Relaxed structures from a DFT study of these cases:
- H2 adsorbed on hydroxylated monoclinic ZrO2(-111), with 4.5 bridging OH per nm², carrying the product of O-H* + Ru(dmpd)2 → O-Ru(dmpd)* + Hdmpd
- the reaction Ru(dmpd)* + H2 → RuH(dmpd)* + H* (with that H on an atom that held the fragment) on hydroxylated monoclinic ZrO2(-111), with 4.5 bridging OH per nm², carrying the product of O-H* + Ru(dmpd)2 → O-Ru(dmpd)* + Hdmpd
- the reaction Ru(dmpd)* + H2 → RuH* + Hdmpd on hydroxylated monoclinic ZrO2(-111), with 4.5 bridging OH per nm², carrying the product of O-H* + Ru(dmpd)2 → O-Ru(dmpd)* + Hdmpd

They can include metastable forms and reference structures, such as a clean host or a free molecule. Learned potentials proposed many of the starting structures, and made any amorphous part.

A slab (C7H24O78RuZr36), relaxed in r2SCAN+rVV10 with the first 45 atoms held:
146
Lattice="11.9703 0 0 -4.9808 11.1149 0 0 0 30" pbc="T T F"
H 0.136 2.003 6.001
H 6.455 5.707 6.001
H 0.808 9.414 6
H 7.439 2.71 6.131
H 1.79 6.416 6.131
H -3.862 10.115 6.135
O -0.314 2.757 6.399
O 6.005 6.461 6.4
O 0.357 10.167 6.4
O 7.946 3.331 6.665
O 2.297 7.037 6.664
O -3.355 10.739 6.665
O 10.665 0.424 7.316
O 5.014 4.129 7.315
O -0.636 7.834 7.316
O 4.15 0.677 7.63
O 8.146 0.699 7.563
Zr 9.684 2.355 7.648
O -1.501 4.382 7.631
O 2.496 4.404 7.561
Zr 4.033 6.059 7.648
O -3.154 8.109 7.562
O 4.819 8.087 7.63
Zr -1.617 9.764 7.648
Zr 3.741 2.632 8.046
Zr -1.91 6.337 8.046
Zr 4.411 10.042 8.046
Zr 6.226 0.108 8.101
Zr 0.575 3.813 8.1
Zr 6.894 7.518 8.101
O 1.75 2.014 8.175
O 8.07 5.719 8.178
O 2.42 9.424 8.178
Zr 0.501 0.4 8.405
Zr 6.821 4.106 8.405
Zr 1.17 7.811 8.405
O 5.89 2.14 8.743
O 0.24 5.845 8.743
O 6.559 9.55 8.743
O -0.659 2.231 9.026
O 5.661 5.936 9.027
O 0.01 9.641 9.027
O 8.57 3.07 9.241
O 2.919 6.775 9.241
O -2.731 10.48 9.24
O 3.802 3.012 9.988
O -1.852 6.726 9.986
O 4.465 10.423 9.989
O 6.686 0.196 10.322
O 1.034 3.907 10.308
O 7.355 7.606 10.321
O 0.235 0.308 10.543
O 6.563 4.019 10.549
O 0.911 7.726 10.544
Zr 5.562 2.031 10.849
Zr -0.088 5.735 10.842
Zr 6.229 9.441 10.848
O 4.247 0.464 11.012
O -1.409 4.172 10.997
O 4.916 7.87 11.011
Zr -0.284 2.34 11.148
Zr 6.04 6.044 11.171
Zr 0.385 9.749 11.169
Zr 8.622 3.557 11.268
Zr 2.97 7.26 11.262
Zr -2.682 10.975 11.268
O 9.742 1.723 11.421
O 4.095 5.43 11.421
O -1.56 9.142 11.428
Zr 8.426 0.156 11.59
Zr 2.774 3.863 11.578
Zr -2.874 7.569 11.585
O 1.76 1.882 11.862
O 8.102 5.577 11.889
O 2.443 9.284 11.887
O 7.302 1.994 12.117
O 1.653 5.702 12.109
O -3.99 9.406 12.112
O -1.109 6.592 12.434
O 5.193 10.273 12.446
O 4.536 2.871 12.453
O -0.239 2.868 13.163
O 6.106 6.541 13.195
O 0.439 10.229 13.204
O 8.986 3.657 13.411
O 3.342 7.366 13.397
O -2.281 11.112 13.416
O 8.085 0.051 13.7
O 2.462 3.761 13.668
O -3.203 7.451 13.696
Zr 1.452 1.819 14.024
Zr 7.86 5.474 14.032
Zr 2.197 9.187 14.023
O 0.26 0.151 14.179
Zr 7.765 2.091 14.323
O 6.577 3.879 14.278
Zr 2.12 5.784 14.332
O 0.948 7.587 14.289
Zr -3.54 9.493 14.317
Zr 4.584 3.274 14.392
Zr -1.046 6.952 14.373
Zr 5.268 10.672 14.389
O 5.785 1.48 14.836
O 9.839 1.519 14.771
Zr -1.294 3.521 14.81
O 0.189 5.207 14.807
O 4.202 5.236 14.78
Zr 4.982 7.253 14.775
O -1.449 8.926 14.778
Zr -0.69 10.926 14.784
O 6.523 8.892 14.874
O -2.317 5.458 15.134
O 3.997 9.168 15.117
O 3.232 1.828 15.252
O 0.431 2.569 15.679
O 6.711 6.263 15.775
O 1.064 9.972 15.775
O 3.03 6.849 16.05
O -2.668 10.501 16.042
O 8.634 3.105 16.053
H 7.226 6.905 16.276
H 1.576 10.619 16.272
H 8.18 3.859 16.446
H 2.594 7.628 16.415
H 1.876 0.11 16.513
H 10.831 0.32 16.797
Ru 2.078 2.712 16.883
H 5.931 10.698 16.92
H 5.566 2.697 16.998
H 5.152 4.444 17.009
H 1.023 5.984 17.468
C 5.149 3.517 17.592
H -0.423 4.982 17.687
H 4.099 1.07 17.862
H 3.142 5.179 17.866
C 3.782 3.158 18.109
C 0.536 5.263 18.125
C 2.815 4.201 18.212
C 3.39 1.796 18.262
H -0.254 2.711 18.369
H 5.841 3.663 18.428
C 1.393 4.054 18.371
C 0.814 2.772 18.569
H 2.871 1.433 19.139
H 0.325 5.755 19.08
H 1.152 2.088 19.337

A slab (C7H22O78RuZr36), relaxed in r2SCAN+rVV10 with the first 45 atoms held:
144
Lattice="11.9703 0 0 -4.9808 11.1149 0 0 0 30" pbc="T T F"
H 0.136 2.003 6.001
H 6.455 5.707 6.001
H 0.808 9.414 6
H 7.439 2.71 6.131
H 1.79 6.416 6.131
H -3.862 10.115 6.135
O -0.314 2.757 6.399
O 6.005 6.461 6.4
O 0.357 10.167 6.4
O 7.946 3.331 6.665
O 2.297 7.037 6.664
O -3.355 10.739 6.665
O 10.665 0.424 7.316
O 5.014 4.129 7.315
O -0.636 7.834 7.316
O 4.15 0.677 7.63
O 8.146 0.699 7.563
Zr 9.684 2.355 7.648
O -1.501 4.382 7.631
O 2.496 4.404 7.561
Zr 4.033 6.059 7.648
O -3.154 8.109 7.562
O 4.819 8.087 7.63
Zr -1.617 9.764 7.648
Zr 3.741 2.632 8.046
Zr -1.91 6.337 8.046
Zr 4.411 10.042 8.046
Zr 6.226 0.108 8.101
Zr 0.575 3.813 8.1
Zr 6.894 7.518 8.101
O 1.75 2.014 8.175
O 8.07 5.719 8.178
O 2.42 9.424 8.178
Zr 0.501 0.4 8.405
Zr 6.821 4.106 8.405
Zr 1.17 7.811 8.405
O 5.89 2.14 8.743
O 0.24 5.845 8.743
O 6.559 9.55 8.743
O -0.659 2.231 9.026
O 5.661 5.936 9.027
O 0.01 9.641 9.027
O 8.57 3.07 9.241
O 2.919 6.775 9.241
O -2.731 10.48 9.24
O 3.802 3.013 9.988
O -1.853 6.724 9.987
O 4.466 10.421 9.988
O 6.684 0.196 10.32
O 1.033 3.907 10.309
O 7.356 7.605 10.321
O 0.235 0.308 10.543
O 6.563 4.02 10.549
O 0.91 7.725 10.544
Zr 5.562 2.032 10.849
Zr -0.088 5.736 10.842
Zr 6.231 9.44 10.844
O 4.246 0.464 11.013
O -1.409 4.172 11.001
O 4.917 7.871 11.011
Zr -0.285 2.34 11.149
Zr 6.04 6.043 11.173
Zr 0.383 9.749 11.17
Zr 8.623 3.555 11.269
Zr 2.97 7.26 11.262
Zr -2.683 10.975 11.269
O 9.741 1.722 11.419
O 4.095 5.43 11.421
O -1.561 9.141 11.427
Zr 8.422 0.158 11.585
Zr 2.774 3.863 11.578
Zr -2.874 7.568 11.588
O 1.759 1.882 11.862
O 8.103 5.575 11.893
O 2.443 9.284 11.885
O 7.3 1.994 12.117
O 1.652 5.702 12.109
O -3.991 9.406 12.115
O -1.11 6.593 12.435
O 5.195 10.276 12.439
O 4.536 2.871 12.453
O -0.246 2.855 13.168
O 6.105 6.541 13.197
O 0.439 10.227 13.203
O 8.988 3.648 13.414
O 3.343 7.367 13.398
O -2.283 11.111 13.417
O 8.087 0.051 13.693
O 2.461 3.76 13.667
O -3.205 7.451 13.698
Zr 1.453 1.82 14.025
Zr 7.861 5.472 14.034
Zr 2.196 9.186 14.022
O 0.262 0.15 14.198
Zr 7.768 2.088 14.327
O 6.579 3.877 14.281
Zr 2.118 5.784 14.332
O 0.948 7.586 14.288
Zr -3.538 9.494 14.323
Zr 4.587 3.274 14.392
Zr -1.047 6.95 14.374
Zr 5.268 10.667 14.374
O 5.787 1.479 14.838
O 9.839 1.503 14.8
Zr -1.295 3.512 14.821
O 0.188 5.205 14.806
O 4.202 5.235 14.78
Zr 4.98 7.253 14.777
O -1.448 8.924 14.775
Zr -0.689 10.928 14.787
O 6.52 8.899 14.879
O -2.317 5.455 15.135
O 3.996 9.172 15.117
O 3.235 1.829 15.251
O 0.442 2.58 15.678
O 6.711 6.264 15.774
O 1.065 9.97 15.774
O 3.032 6.85 16.049
O -2.652 10.503 16.045
O 8.64 3.113 16.052
H 7.223 6.904 16.281
H 1.577 10.612 16.277
H 8.191 3.874 16.439
H 2.597 7.63 16.415
H 1.894 0.113 16.517
Ru 2.087 2.716 16.884
H 5.576 2.71 17.003
H 5.154 4.455 17.011
H 1.02 5.982 17.471
C 5.155 3.53 17.595
H -0.422 4.974 17.689
H 4.115 1.08 17.863
H 3.142 5.184 17.868
C 3.789 3.165 18.111
C 0.535 5.259 18.128
C 2.818 4.205 18.215
C 3.403 1.802 18.263
H -0.245 2.702 18.369
H 5.845 3.679 18.432
C 1.397 4.053 18.375
C 0.822 2.769 18.571
H 2.885 1.435 19.14
H 0.321 5.751 19.082
H 1.165 2.084 19.335

A slab (C7H24O78RuZr36), relaxed in r2SCAN+rVV10 with the first 45 atoms held:
146
Lattice="11.9703 0 0 -4.9808 11.1149 0 0 0 30" pbc="T T F"
H 0.136 2.003 6.001
H 6.455 5.707 6.001
H 0.808 9.414 6
H 7.439 2.71 6.131
H 1.79 6.416 6.131
H -3.862 10.115 6.135
O -0.314 2.757 6.399
O 6.005 6.461 6.4
O 0.357 10.167 6.4
O 7.946 3.331 6.665
O 2.297 7.037 6.664
O -3.355 10.739 6.665
O 10.665 0.424 7.316
O 5.014 4.129 7.315
O -0.636 7.834 7.316
O 4.15 0.677 7.63
O 8.146 0.699 7.563
Zr 9.684 2.355 7.648
O -1.501 4.382 7.631
O 2.496 4.404 7.561
Zr 4.033 6.059 7.648
O -3.154 8.109 7.562
O 4.819 8.087 7.63
Zr -1.617 9.764 7.648
Zr 3.741 2.632 8.046
Zr -1.91 6.337 8.046
Zr 4.411 10.042 8.046
Zr 6.226 0.108 8.101
Zr 0.575 3.813 8.1
Zr 6.894 7.518 8.101
O 1.75 2.014 8.175
O 8.07 5.719 8.178
O 2.42 9.424 8.178
Zr 0.501 0.4 8.405
Zr 6.821 4.106 8.405
Zr 1.17 7.811 8.405
O 5.89 2.14 8.743
O 0.24 5.845 8.743
O 6.559 9.55 8.743
O -0.659 2.231 9.026
O 5.661 5.936 9.027
O 0.01 9.641 9.027
O 8.57 3.07 9.241
O 2.919 6.775 9.241
O -2.731 10.48 9.24
O 3.802 3.012 9.988
O -1.852 6.726 9.986
O 4.465 10.422 9.989
O 6.685 0.196 10.322
O 1.034 3.906 10.308
O 7.355 7.606 10.321
O 0.235 0.308 10.543
O 6.563 4.019 10.549
O 0.911 7.726 10.544
Zr 5.562 2.031 10.849
Zr -0.088 5.735 10.842
Zr 6.229 9.441 10.848
O 4.247 0.464 11.012
O -1.409 4.172 10.997
O 4.916 7.87 11.011
Zr -0.284 2.34 11.148
Zr 6.039 6.043 11.171
Zr 0.385 9.749 11.169
Zr 8.622 3.556 11.268
Zr 2.97 7.259 11.262
Zr -2.682 10.975 11.268
O 9.742 1.723 11.421
O 4.095 5.429 11.421
O -1.56 9.141 11.428
Zr 8.425 0.156 11.59
Zr 2.774 3.863 11.578
Zr -2.874 7.569 11.585
O 1.759 1.882 11.862
O 8.102 5.577 11.889
O 2.443 9.283 11.887
O 7.301 1.994 12.117
O 1.652 5.702 12.109
O -3.99 9.406 12.112
O -1.109 6.592 12.434
O 5.193 10.273 12.446
O 4.536 2.87 12.453
O -0.239 2.867 13.163
O 6.105 6.54 13.195
O 0.439 10.228 13.204
O 8.985 3.657 13.411
O 3.342 7.365 13.398
O -2.282 11.111 13.416
O 8.084 0.05 13.7
O 2.462 3.76 13.668
O -3.203 7.451 13.696
Zr 1.452 1.819 14.024
Zr 7.86 5.474 14.032
Zr 2.197 9.186 14.023
O 0.261 0.151 14.182
Zr 7.765 2.091 14.323
O 6.577 3.878 14.279
Zr 2.12 5.784 14.332
O 0.948 7.586 14.289
Zr -3.54 9.492 14.317
Zr 4.584 3.273 14.392
Zr -1.046 6.951 14.373
Zr 5.268 10.671 14.389
O 5.784 1.48 14.837
O 9.839 1.519 14.77
Zr -1.295 3.52 14.81
O 0.188 5.206 14.807
O 4.202 5.235 14.78
Zr 4.982 7.253 14.775
O -1.449 8.925 14.777
Zr -0.69 10.926 14.785
O 6.523 8.892 14.873
O -2.317 5.457 15.134
O 3.996 9.168 15.118
O 3.231 1.828 15.252
O 0.43 2.568 15.679
O 6.711 6.263 15.775
O 1.064 9.971 15.775
O 3.03 6.848 16.05
O -2.667 10.5 16.043
O 8.634 3.105 16.053
H 7.226 6.904 16.277
H 1.575 10.617 16.273
H 8.18 3.86 16.446
H 2.594 7.628 16.415
H 1.876 0.109 16.513
H 10.863 0.314 16.803
Ru 2.077 2.711 16.883
H 5.926 10.688 16.922
H 5.565 2.695 16.999
H 5.15 4.442 17.008
H 1.021 5.983 17.468
C 5.147 3.517 17.592
H -0.425 4.98 17.688
H 4.098 1.07 17.863
H 3.141 5.179 17.865
C 3.78 3.157 18.109
C 0.535 5.262 18.126
C 2.813 4.2 18.212
C 3.389 1.796 18.262
H -0.256 2.711 18.37
H 5.84 3.663 18.427
C 1.392 4.053 18.372
C 0.813 2.771 18.57
H 2.87 1.432 19.139
H 0.324 5.755 19.08
H 1.151 2.087 19.337

A slab (C7H22O78RuZr36), relaxed in r2SCAN+rVV10 with the first 45 atoms held:
144
Lattice="11.9703 0 0 -4.9808 11.1149 0 0 0 30" pbc="T T F"
H 0.136 2.003 6.001
H 6.455 5.707 6.001
H 0.808 9.414 6
H 7.439 2.71 6.131
H 1.79 6.416 6.131
H -3.862 10.115 6.135
O -0.314 2.757 6.399
O 6.005 6.461 6.4
O 0.357 10.167 6.4
O 7.946 3.331 6.665
O 2.297 7.037 6.664
O -3.355 10.739 6.665
O 10.665 0.424 7.316
O 5.014 4.129 7.315
O -0.636 7.834 7.316
O 4.15 0.677 7.63
O 8.146 0.699 7.563
Zr 9.684 2.355 7.648
O -1.501 4.382 7.631
O 2.496 4.404 7.561
Zr 4.033 6.059 7.648
O -3.154 8.109 7.562
O 4.819 8.087 7.63
Zr -1.617 9.764 7.648
Zr 3.741 2.632 8.046
Zr -1.91 6.337 8.046
Zr 4.411 10.042 8.046
Zr 6.226 0.108 8.101
Zr 0.575 3.813 8.1
Zr 6.894 7.518 8.101
O 1.75 2.014 8.175
O 8.07 5.719 8.178
O 2.42 9.424 8.178
Zr 0.501 0.4 8.405
Zr 6.821 4.106 8.405
Zr 1.17 7.811 8.405
O 5.89 2.14 8.743
O 0.24 5.845 8.743
O 6.559 9.55 8.743
O -0.659 2.231 9.026
O 5.661 5.936 9.027
O 0.01 9.641 9.027
O 8.57 3.07 9.241
O 2.919 6.775 9.241
O -2.731 10.48 9.24
O 3.802 3.013 9.988
O -1.853 6.725 9.987
O 4.465 10.422 9.988
O 6.684 0.195 10.319
O 1.033 3.906 10.308
O 7.357 7.605 10.321
O 0.236 0.308 10.542
O 6.563 4.02 10.549
O 0.911 7.726 10.544
Zr 5.561 2.032 10.849
Zr -0.088 5.735 10.842
Zr 6.232 9.439 10.845
O 4.246 0.464 11.012
O -1.409 4.172 11.001
O 4.917 7.871 11.011
Zr -0.285 2.34 11.148
Zr 6.039 6.043 11.173
Zr 0.384 9.748 11.169
Zr 8.622 3.556 11.269
Zr 2.97 7.26 11.262
Zr -2.682 10.975 11.269
O 9.742 1.722 11.421
O 4.096 5.43 11.422
O -1.56 9.141 11.429
Zr 8.422 0.158 11.585
Zr 2.774 3.864 11.578
Zr -2.874 7.568 11.588
O 1.759 1.883 11.862
O 8.103 5.575 11.893
O 2.443 9.284 11.885
O 7.3 1.994 12.114
O 1.653 5.703 12.107
O -3.992 9.405 12.114
O -1.11 6.592 12.434
O 5.194 10.275 12.439
O 4.535 2.87 12.452
O -0.244 2.859 13.167
O 6.107 6.545 13.196
O 0.44 10.229 13.203
O 8.989 3.648 13.414
O 3.344 7.368 13.397
O -2.283 11.11 13.416
O 8.088 0.053 13.694
O 2.463 3.762 13.667
O -3.203 7.451 13.699
Zr 1.453 1.82 14.026
Zr 7.862 5.472 14.034
Zr 2.197 9.188 14.022
O 0.262 0.152 14.196
Zr 7.766 2.089 14.328
O 6.578 3.879 14.274
Zr 2.12 5.785 14.334
O 0.949 7.587 14.287
Zr -3.537 9.493 14.322
Zr 4.586 3.275 14.391
Zr -1.045 6.95 14.374
Zr 5.268 10.669 14.374
O 5.788 1.482 14.84
O 9.84 1.506 14.804
Zr -1.293 3.512 14.818
O 0.19 5.207 14.808
O 4.203 5.237 14.781
Zr 4.982 7.255 14.776
O -1.446 8.925 14.775
Zr -0.689 10.927 14.786
O 6.52 8.9 14.88
O -2.315 5.453 15.134
O 3.996 9.173 15.116
O 3.237 1.827 15.248
O 0.441 2.58 15.677
O 6.713 6.264 15.773
O 1.065 9.971 15.774
O 3.03 6.851 16.048
O -2.656 10.503 16.043
O 8.623 3.11 16.053
H 7.225 6.901 16.283
H 1.577 10.613 16.278
H 8.166 3.864 16.443
H 2.593 7.628 16.416
H 1.889 0.112 16.516
Ru 2.091 2.711 16.883
H 5.58 2.707 17.001
H 5.158 4.452 17.014
H 1.028 5.985 17.485
C 5.158 3.525 17.595
H -0.414 4.971 17.678
H 4.118 1.074 17.859
H 3.147 5.18 17.872
C 3.792 3.159 18.109
C 0.538 5.254 18.13
C 2.822 4.2 18.216
C 3.406 1.796 18.259
H -0.239 2.694 18.366
H 5.848 3.672 18.433
C 1.401 4.048 18.374
C 0.827 2.763 18.57
H 2.888 1.427 19.136
H 0.313 5.736 19.087
H 1.168 2.081 19.337

A slab (H12O78RuZr36), relaxed in r2SCAN+rVV10 with the first 45 atoms held:
127
Lattice="11.9703 0 0 -4.9808 11.1149 0 0 0 30" pbc="T T F"
H 0.136 2.003 6.001
H 6.455 5.707 6.001
H 0.808 9.414 6
H 7.439 2.71 6.131
H 1.79 6.416 6.131
H -3.862 10.115 6.135
O -0.314 2.757 6.399
O 6.005 6.461 6.4
O 0.357 10.167 6.4
O 7.946 3.331 6.665
O 2.297 7.037 6.664
O -3.355 10.739 6.665
O 10.665 0.424 7.316
O 5.014 4.129 7.315
O -0.636 7.834 7.316
O 4.15 0.677 7.63
O 8.146 0.699 7.563
Zr 9.684 2.355 7.648
O -1.501 4.382 7.631
O 2.496 4.404 7.561
Zr 4.033 6.059 7.648
O -3.154 8.109 7.562
O 4.819 8.087 7.63
Zr -1.617 9.764 7.648
Zr 3.741 2.632 8.046
Zr -1.91 6.337 8.046
Zr 4.411 10.042 8.046
Zr 6.226 0.108 8.101
Zr 0.575 3.813 8.1
Zr 6.894 7.518 8.101
O 1.75 2.014 8.175
O 8.07 5.719 8.178
O 2.42 9.424 8.178
Zr 0.501 0.4 8.405
Zr 6.821 4.106 8.405
Zr 1.17 7.811 8.405
O 5.89 2.14 8.743
O 0.24 5.845 8.743
O 6.559 9.55 8.743
O -0.659 2.231 9.026
O 5.661 5.936 9.027
O 0.01 9.641 9.027
O 8.57 3.07 9.241
O 2.919 6.775 9.241
O -2.731 10.48 9.24
O 3.791 3.021 9.992
O -1.849 6.726 9.985
O 4.47 10.419 9.987
O 6.683 0.196 10.317
O 1.04 3.905 10.311
O 7.356 7.613 10.32
O 0.24 0.31 10.544
O 6.56 4.019 10.548
O 0.911 7.715 10.551
Zr 5.561 2.033 10.844
Zr -0.083 5.733 10.843
Zr 6.232 9.44 10.847
O 4.249 0.466 11.014
O -1.403 4.171 10.999
O 4.913 7.868 11.008
Zr -0.288 2.339 11.139
Zr 6.037 6.045 11.172
Zr 0.389 9.746 11.17
Zr 8.621 3.561 11.265
Zr 2.972 7.247 11.268
Zr -2.677 10.979 11.272
O 9.737 1.722 11.407
O 4.094 5.419 11.43
O -1.56 9.148 11.428
Zr 8.425 0.155 11.579
Zr 2.769 3.844 11.607
Zr -2.873 7.576 11.581
O 1.761 1.892 11.867
O 8.102 5.586 11.876
O 2.446 9.276 11.875
O 7.303 1.997 12.107
O 1.657 5.669 12.134
O -3.99 9.418 12.121
O 4.519 2.871 12.446
O -1.109 6.592 12.429
O 5.201 10.278 12.44
O -0.264 2.807 13.169
O 6.109 6.551 13.19
O 0.436 10.214 13.198
O 2.678 0.024 13.431
O 9 3.672 13.391
O 3.343 7.365 13.399
O 8.085 0.034 13.676
O -3.199 7.464 13.685
O 2.441 3.709 13.792
Zr 1.358 1.79 14.018
Zr 7.865 5.495 14.021
Zr 2.197 9.181 14.017
O 6.606 3.89 14.25
O 0.233 0.128 14.254
Zr 7.778 2.081 14.308
O 0.947 7.585 14.283
Zr -3.539 9.494 14.333
Zr 4.651 3.286 14.375
Zr 2.12 5.791 14.357
Zr -1.044 6.957 14.368
Zr 5.24 10.655 14.383
O 5.853 1.48 14.803
O 9.812 1.498 14.779
Zr -1.35 3.549 14.833
O 0.174 5.214 14.808
O 4.225 5.24 14.757
Zr 4.986 7.248 14.787
O -1.453 8.923 14.78
Zr -0.678 10.91 14.805
O 6.515 8.883 14.875
O -2.332 5.486 15.139
O 3.985 9.165 15.128
O 3.484 1.808 15.38
O 0.278 2.632 15.724
O 6.719 6.255 15.762
O 1.069 9.965 15.768
O 8.659 3.141 16.025
O 3.026 6.83 16.043
O -2.617 10.55 16.017
Ru 2.099 2.8 16.306
H 7.229 6.864 16.306
H 1.579 10.586 16.298
H 1.97 0.213 16.445
H 8.213 3.895 16.427
H 2.579 7.581 16.45
H 1.961 1.802 17.503

A slab (H12O78RuZr36), relaxed in r2SCAN+rVV10 with the first 45 atoms held:
127
Lattice="11.9703 0 0 -4.9808 11.1149 0 0 0 30" pbc="T T F"
H 0.136 2.003 6.001
H 6.455 5.707 6.001
H 0.808 9.414 6
H 7.439 2.71 6.131
H 1.79 6.416 6.131
H -3.862 10.115 6.135
O -0.314 2.757 6.399
O 6.005 6.461 6.4
O 0.357 10.167 6.4
O 7.946 3.331 6.665
O 2.297 7.037 6.664
O -3.355 10.739 6.665
O 10.665 0.424 7.316
O 5.014 4.129 7.315
O -0.636 7.834 7.316
O 4.15 0.677 7.63
O 8.146 0.699 7.563
Zr 9.684 2.355 7.648
O -1.501 4.382 7.631
O 2.496 4.404 7.561
Zr 4.033 6.059 7.648
O -3.154 8.109 7.562
O 4.819 8.087 7.63
Zr -1.617 9.764 7.648
Zr 3.741 2.632 8.046
Zr -1.91 6.337 8.046
Zr 4.411 10.042 8.046
Zr 6.226 0.108 8.101
Zr 0.575 3.813 8.1
Zr 6.894 7.518 8.101
O 1.75 2.014 8.175
O 8.07 5.719 8.178
O 2.42 9.424 8.178
Zr 0.501 0.4 8.405
Zr 6.821 4.106 8.405
Zr 1.17 7.811 8.405
O 5.89 2.14 8.743
O 0.24 5.845 8.743
O 6.559 9.55 8.743
O -0.659 2.231 9.026
O 5.661 5.936 9.027
O 0.01 9.641 9.027
O 8.57 3.07 9.241
O 2.919 6.775 9.241
O -2.731 10.48 9.24
O 3.804 3.015 9.979
O -1.851 6.726 9.996
O 4.465 10.416 9.987
O 6.684 0.193 10.316
O 1.028 3.911 10.307
O 7.364 7.605 10.332
O 0.229 0.3 10.542
O 6.566 4.024 10.55
O 0.909 7.732 10.54
Zr 5.564 2.029 10.844
Zr -0.091 5.742 10.845
Zr 6.238 9.441 10.845
O 4.246 0.46 11.01
O -1.413 4.175 10.996
O 4.927 7.868 11.008
Zr -0.286 2.342 11.152
Zr 6.037 6.043 11.186
Zr 0.382 9.749 11.177
Zr 8.622 3.557 11.27
Zr 2.975 7.272 11.252
Zr -2.682 10.973 11.266
O 9.74 1.722 11.422
O 4.091 5.435 11.421
O -1.559 9.134 11.438
Zr 8.421 0.158 11.577
Zr 2.772 3.86 11.557
Zr -2.869 7.562 11.603
O 1.755 1.87 11.837
O 8.101 5.579 11.906
O 2.436 9.289 11.887
O 7.295 1.99 12.111
O 1.656 5.725 12.091
O -3.987 9.403 12.129
O 4.536 2.875 12.427
O 5.19 10.272 12.435
O -1.098 6.572 12.476
O -0.237 2.884 13.164
O 6.074 6.483 13.233
O 0.431 10.23 13.217
O 2.706 0.005 13.421
O 8.969 3.635 13.408
O 3.403 7.406 13.388
O 2.449 3.758 13.613
O 8.081 0.051 13.684
O -3.203 7.445 13.716
Zr 1.45 1.791 14.02
Zr 7.867 5.462 14.043
Zr 2.204 9.208 14.028
O 0.252 0.127 14.202
O 0.928 7.598 14.229
Zr 7.749 2.085 14.322
O 6.575 3.873 14.292
Zr 2.145 5.865 14.282
Zr -3.544 9.493 14.332
Zr 4.591 3.257 14.374
Zr -1.04 6.98 14.414
Zr 5.264 10.665 14.369
O 5.777 1.471 14.821
O 9.822 1.502 14.791
Zr -1.325 3.463 14.846
Zr 4.985 7.268 14.831
O -1.471 8.916 14.806
Zr -0.688 10.961 14.802
O 4.112 5.169 14.926
O 6.509 8.881 14.876
O 0.352 5.153 15.094
O -2.255 5.435 15.099
O 4.003 9.207 15.134
O 3.249 1.901 15.276
O 0.34 2.499 15.672
Ru 1.926 3.719 15.788
O 6.731 6.255 15.777
O 1.056 9.962 15.765
O 8.627 3.113 16.037
O 3.056 6.956 16.007
O -2.642 10.573 16.02
H 1.916 0.218 16.436
H 7.234 6.836 16.358
H 2.641 7.719 16.423
H 1.554 10.528 16.364
H 8.174 3.848 16.464
H 1.646 3.702 17.335
